Simulation summary

Task: estimate the r2SCAN meta-GGA result for Ru2Sm5 (C2/c).
Answer: Sm-5d N(E_F) per eV per Sm atom 0.80 and Ru-4d N(E_F) per eV per Ru atom 0.35

Task: estimate the r²SCAN+U result for CdCo4O8 (C2/m).
Answer: ⟨q_Bader⟩(Cd) 1.43 e, ⟨q_Bader⟩(Co) 1.59 e and ⟨q_Bader⟩(O) -0.97 e